[HSE06 with spin-orbit coupling] Ge2AsP3 (Pnma): calculated band gap = 1.65 eV